Crystal & Symmetry & Functional & Remark & Result & observed \\
\hline
tetragonal GeMg$_{2}$Se$_{4}$ & I$\bar{4}$ & r²SCAN+rVV10 & - & density 4.02 g/cm³; energy above competing phases 68 meV/atom; cohesive energy 3.57 eV/atom & - \\
orthorhombic FHfN & Fddd & DFT-r2SCAN & - & shear modulus 94 GPa; Young's modulus 244 GPa & - \\
tetragonal Ir$_{2}$KSb$_{2}$(001) slab & I4/mmm & DFT-r2SCAN & - & surface energy 0.27 J/m2 & - \\
Na-doped SnO (10^19.6 cm⁻³) grown at 700 °C with an anion share of 1 & - & r²SCAN & in holes, at the solubility limit & log10 of the doping limit per cm³ 20.15 & - \\
trigonal zirconium molybdate & P$\bar{3}$m1 & DFT-r2SCAN & - & density 3.71 g/cm³; energy above competing phases 6 meV/atom; cohesive energy 6.14 eV/atom & ZrMo2O8 (monoclinic, C2/c): density 4.771 g/cm³ (powder, X-ray density, X-ray diffraction) \\
hexagonal KPSn & P6$_{3}$mc & r²SCAN+rVV10 & - & volume 29.1 Å³/atom & - \\
rhombohedral CdGa$_{2}$S$_{2}$Se$_{2}$ & R$\bar{3}$m & HSE06+D3 & - & calculated band gap 1.82 eV & CdGa2S2Se2 (phase not stated): band gap 2.67 eV (300 K, direct, absorption) \\
orthorhombic silicon nitride imide(110) slab & Cmc2$_{1}$ & r²SCAN+rVV10 & - & ionization energy 6.70 eV & - \\